Calculations on a slab model of the orthorhombic Pca21 Hf0.5Zr0.5O2 (100) surface (free-standing, 8 cation layers) (c as the polar axis, Hf layers alternating with Zr layers, each surface carrying 2 adsorbed H2O per 26 Å²) with one-shot HSE06 on r2SCAN+rVV10 orbitals and geometries (remark: not checked against measurements; sensitive to the arrangement of H; the k-mesh can miss a band edge) yield an electron affinity from the bulk CBM at the positive polar surface of 1.08 eV and a depth of the bulk conduction band minimum below the vacuum level of the negative polar face of 1.51 eV. Calculations on a substrate-free HfO2 film 7 cation layers thick, cut parallel to the (110) plane of the cubic Fm-3m crystal (bare surfaces, constrained to its original symmetry) with HSE06 on r2SCAN+rVV10 geometries (remark: not checked against measurements; keeps its phase only while its symmetry is held; the k-mesh can miss a band edge) yield a bulk-referenced electron affinity (average of the two surfaces) of 0.88 eV. Calculations on a free-standing (111) slab of monoclinic (P21/c) ZrO2 with 5 cation layers (unpassivated) with r2SCAN+rVV10 (remark: not checked against measurements; the k-mesh can miss a band edge) yield a bulk-referenced electron affinity (average of the two surfaces) of 3.06 eV.